{"compound": "Pt(111) (clean surface)", "system": "surface Pt atom (bonded to 9 Pt, and to Cl of the adsorbate; level with the adsorbate-free surface's top heavy atom; one of 3 alike) beside the adsorbed product of the step SiCl4 → SiCl3* + Cl*, adsorption density 0.94 nm⁻²", "method": "PBEsol ΔSCF on r²SCAN+rVV10 geometries", "remark": "its lab check passed, but had no case like this; the program warned about the relaxation's electronic state; the product may have lower forms", "core-level Pt 4f7/2 binding energy (from the Fermi level, calibrated to one measured line) [eV]": 70.93, "core-level Pt 4f7/2 binding-energy shift (relative to the substrate's own line) [eV]": -0.14}